Calculated properties

1. one Ni atom adsorbed on two epitaxial Ni monolayers constrained to the in-plane lattice of their Cu(111) substrate: transition-state theory on PBEsol (remark: not checked against measurements; the added element's arrangement is assumed) rate per path of hopping in the easiest direction (25 °C) 1.2e+11 s⁻¹
2. single Ru adatom on the Ru_0.75W_0.25 surface alloy on Ru(0001) (alloyed in the top layer only): transition-state theory on r2SCAN+rVV10 (remark: not checked against measurements; the program warned about an electronic state; the added element's arrangement is assumed) rate per path of hopping in the easiest direction (25 °C) 5700 s⁻¹, rate per path of hopping in the easiest direction (100 °C) 340000 s⁻¹, rate per path of hopping in the easiest direction (250 °C) 3.6e+07 s⁻¹, rate per path of hopping in the easiest direction (400 °C) 4.8e+08 s⁻¹